tantalum monocarbide (space group Fm$\bar{3}$m), under (111)[11$\bar{2}$] shear, all other stress components relaxed by r²SCAN (remark: past the first instability in r2SCAN) => separation of the tantalum–carbon neighbours most extended by the load when sheared to 35% strain 2.484 Å, separation of the tantalum–carbon neighbours most extended by the load when sheared to 38.5% strain 2.521 Å, separation of the tantalum–carbon neighbours most extended by the load when sheared to 42% strain 2.560 Å, separation of the tantalum–carbon neighbours most extended by the load when sheared to 45.5% strain 2.602 Å, separation of the tantalum–carbon neighbours most extended by the load when sheared to 49% strain 2.645 Å, separation of the tantalum–carbon neighbours most extended by the load when sheared to 52.5% strain 2.692 Å
zinc-blende InP (space group F-43m), C on P's site next to C on P's site, charge +1, spin 1/2, about Cs symmetry, nucleus: P with 4 In at 2.55 to 2.57 Å, 2.55 Å from the atom with the most spin, mean of 2 alike by HSE06 (remark: this charge is never the stable one; the isotropic part lacks core polarization) => isotropic ³¹P hyperfine coupling constant 77.1 MHz, ³¹P dipolar HFC A$_{dip}$ (A∥ = A$_{iso}$ + 2A_dip) 13.2 MHz
AlIr (space group Pm$\bar{3}$m), vacancy-mediated migration of scandium, Ir-site substitutional–vacancy pair, vacancy also on the Ir site by RPBE on r2SCAN geometries (remark: the same calculation in r2SCAN missed its lab check; may not be converged with the cell's size; an upper bound) => E$_a$ for diffusion at constant c$_v$ 4.21 eV
the gas-phase protolysis MoH2(EtCp)2 + HCl → MoH(EtCp)2Cl + H2 by ωB97X-D3(BJ) => d(Mo-H) for the reacting bond of reactant 1 1.67 Å, MBO of the reacting Mo–H bond in reactant 1 0.84, Mo Hirshfeld charge (first reactant) 0.35 e, R_H–Cl (reacting bond in reactant 2) 1.28 Å, Mayer bond order in reactant 2 of the H–Cl bond involved in the reaction 0.99
silicon, sulfur on a lattice site adjacent to sulfur on a lattice site, overall spin moment 1 μB when the defect charge is +1, 0 μB when it is 0 by HISS (remark: depends on the cell's size; such barriers missed their lab check, and real ones can be far lower) => Marcus-theory energy barrier to electron capture, initial charge +1 0.15 eV
interstitial H near the HfO$_2$/Ga-terminated GaAs(001) interface, 0.1 Å into the GaAs from interface 2, the lower cation-terminated (001) face of GaAs against HfO2, bonded to 1 O at charge +1, bonded to 1 Ga + 1 Hf at charge -1 by r²SCAN (remark: one site in one model; one charge is only metastable; the H stays a proton, with its electrons on the stack's own atoms; the same calculation in HSE06 missed its lab check) => ε(+1/0) − E$_{VBM}$, GaAs 0.88 eV
clean (111) surface of rhodium, Cl atom (bonded to In, and to Rh of the surface; one of 3 alike) of intact adsorbed InCl3, coverage = 1.01/nm2 by PBEsol ΔSCF on r2SCAN+rVV10 geometries (remark: its lab check passed, but had no case like this; at best metastable, as a reacted form is lower) => Cl 2p3/2 binding energy (referenced to the Fermi level, calibrated to one measured line) 197.73 eV
3C-SiC (space group F-43m), Na on C's site, charge +2, 1 unpaired electron, Na relaxed off the site, no free-carrier scattering, 1e20 defects/cm³ by PBEsol (partly with r2SCAN force constants) + T-matrix and Boltzmann transport (remark: the same calculation in r2SCAN missed its lab check on dopants that give free carriers; the defect's scattering is probably a little low; leaves out scattering by the defect's spin or reorientation; from a small supercell, whose images affect the defect strongly; rough, as an atom is too loosely held to be harmonic) => lattice thermal conductivity suppression (1 − κ$_L$/κ$_L$,0) at 300 K 66 %, additional thermal resistivity at 300 K 4.0 m K/kW
reaction Co(Me-amd)2(g) + 21/10 (CH3)3CNH2(g) → Co(s) + 21/10 CH3C(CH2)NH2(g) + 14/5 CHCNH2(g) + 3/5 N2(g) + 9/2 CH4(g), Me-amd: N,N'-dimethylacetamidinate by ωB97M(2) with measured sublimation enthalpies (remark: the same calculation in ωB97M-V missed its lab check) => enthalpy of reaction at 298 K 5.42 eV
zircon-type ZrSiO$_4$, silicon-site iridium by HSE06 => d$_{min}$(Ir–O), q = -3 1.97 Å, Δr(Ir) from the lattice site, q = -3 0.98 Å, d$_{min}$(Ir–O), q = -4 1.97 Å, Δr(Ir) from the lattice site, q = -4 0.84 Å, d$_{min}$(Ir–O), q = -5 1.98 Å, Δr(Ir) from the lattice site, q = -5 0.92 Å
Al$_3$Ru$_2$ (space group I4/mmm), Os$_2$Al$_3$ structure, sheared on the (010) plane in the [100] direction, all other stresses zero by r²SCAN => separation of the ruthenium–aluminum neighbours most extended by the load when sheared to 17.5% strain 2.713 Å, separation of the ruthenium–aluminum neighbours most extended by the load when sheared to 21% strain 2.760 Å
the reactant complex of the gas-phase protolysis WOF4 + (CH3)2NNH2 → WO(CH3N(CH3)NH)F3 + HF, singlet by ωB97X-D3(BJ) => S$_{rel}$ (298 K, 1 bar, separated reactants as zero) -176.2 J/(mol K), overall charge on the first reactant's atoms by Hirshfeld (stockholder) partitioning -0.18 e